Computed values

- orthorhombic Rb₃ReO₄ [No. 44], +2.4% uniaxial deformation along [001]: r2SCAN mean atomic volume 22.4 Å³ per atom
- trigonal Ga₆P₂AsSb₃ [No. 156]: rMGGAC optical transition energy (median) 4.544 eV
- SiBr4 [I-43m]: r2SCAN computed min. direct gap 4.671 eV
- monoclinic Ta₂V₄FeIr [No. 6]: LDA computed VBM–CBM gap 0.00 eV